First-principles data

crystal  space group  case  functional  remark  result
LaCu2InO4  P-3m1  +1.5% biaxial strain in the (0001) plane  DFT-r2SCAN  -  cell volume per atom 16.3 Å³ per atom
TaBS  R-3m  -  r²SCAN+D3(BJ)  -  density 8.938 g cm⁻³; average nearest-neighbour interatomic distance 2.236 Å; a-axis length 3.190 Å; lattice constant c 28.32 Å; average distance from the S site to its 3 nearest neighbors 2.455 Å
ZrRhAl2  P4/mmm  -  DFT-PBEsol  -  enthalpy of formation -0.63 eV per atom
Ti2Si  P-62m  -  PBEsol+DMFT  -  largest local d moment surviving at long times in the paramagnet 0.137 μB; max. instantaneous d moment 1.647 μB; quasiparticle mass renormalisation 1.192
Ag2InGaO4  P-3m1  -  DFT-r2SCAN  doubtful  lowest zone-center optical phonon frequency (negative if imaginary) 27.87 1/cm
SrCd4Se2S3  Immm  -  vdW-DF2  -  cell volume per atom 25.5 Å³ per atom
Ca2FeCo3Si2P2  C2  -  DFT-r2SCAN  -  distance from iron to the closest atom in its first coordination shell 2.187 Å; longest Fe bond length in the first coordination shell 2.234 Å
Sn2ZrSe6  R-3  -3.6% (0001) biaxial strain, out-of-plane dimension fixed  rVV10  -  density of states N(E) averaged over approximately E_F ± 0.2 eV 0.265 states/eV per atom; strain energy E_s 25.36 meV per atom; ⟨σ_∥⟩ (tension positive) -4.573 GPa
HfNbFe  Imma  -  PET-OMat-S (machine-learned potential)  -  lowest zone-center optical phonon frequency (negative if imaginary) 66.82 1/cm
Cd6SeTe5  Pmm2  -  Stillinger-Weber (force field)  -  cell volume per atom 32.9 Å³ per atom
CdPb3Se2STe  Cm  -  DFT-PBEsol  without LO-TO splitting  highest phonon wavenumber at q = 0 (without LO–TO splitting) 271 1/cm
ScCuSe2  R-3m  -  N12  -  lowest zone-center optical phonon frequency (negative if imaginary) 54.36 1/cm
RhNi2AgAl4  P4/mmm  -  SevenNet-0 (machine-learned potential)  -  VRH shear modulus G 22.26 GPa; Hill-averaged Young's modulus 63.46 GPa; elastic constant C11 193.2 GPa; elastic constant C12 105.2 GPa; elastic constant C13 134.5 GPa; elastic constant C33 144.7 GPa
cubic BaF2  Fm-3m  started as C2/m  DFT (LDA)  doubtful: it includes the strain energy of another functional's geometry  ΔE vs. fluorite phase -0.08 meV per atom
BaSnTe2  R-3m  -  DFT (LDA)  -  electron band mass 0.19 mₑ
La2CaAl  P4mm  -  DFT-PBEsol  -  density 4.648 g cm⁻³; average nearest-neighbour interatomic distance 3.313 Å; a-axis length 3.636 Å; lattice constant c 9.317 Å; average distance from the La site to its 13 nearest neighbors 3.654 Å